First-principles data

Formula  Symmetry  Theory  Remark  Result
orthorhombic ScRh3Zn4  Cmcm, no. 63  r2SCAN meta-GGA  -  volume 14.2 Å³ per atom
ferroelectric LiTaO3  R3c, no. 161  HSE06 hybrid DFT  -  magnetic moment 0.00 μB per atom
Fe2CrSi  Fm-3m  DFT (PBE)  -  volume 10.9 Å³ per atom
K2BiBr6  P21/c  r2SCAN+rVV10  -  formation energy -1.22 eV per atom
Pb3IF5  Cmcm  DFT (PBE)  -  volume 20.8 Å³ per atom
Mn2PtAl2  C2/m  r2SCAN+rVV10  -  largest atomic moment 3.44 μB; magnetisation 0.00 T; size of the spin polarisation at Fermi level 0.0 %; lead of parallel spins over the best other order -87.2 meV per magnetic atom
triclinic CsKFe2S4  P-1, no. 2  r2SCAN meta-GGA  -  magnetic moment 0.00 μB per atom
alpha-ZrNI  Pmmn  HSE06 hybrid DFT  -  computed least direct gap 2.19 eV
orthorhombic Mn3PtBe  P212121, no. 19  r2SCAN meta-GGA  -  density 9.07 g/cm³; cohesive energy 4.23 eV/atom
triclinic Cr2O3(AsO4)  P1, no. 1  r2SCAN+U  -  volume 12.6 Å³ per atom
FeBe  P63/mmc  DFT (PBE)  -  magnetic moment 0.79 μB per atom
orthorhombic CrGeO4  Pmn21, no. 31  r2SCAN+U  the magnetic order is undecided  largest atomic moment 1.89 μB; magnetisation 0.41 T; size of the spin polarisation at Fermi level 100 %; lead of parallel spins over the best other order 1 meV per magnetic atom
trigonal GeSi3As  P-3m1, no. 164  r2SCAN+rVV10  -  volume 21.5 Å³ per atom
rhombohedral YAgO2  R-3m, no. 166  HSE06 hybrid DFT  -  computed band gap 3.82 eV
tetragonal Al2Te5  I4/m, no. 87  HSE06 hybrid DFT  -  computed band gap 1.79 eV
Na9Sm6NbO16  P-42m  HSE06 hybrid DFT  -  formation energy -2.65 eV per atom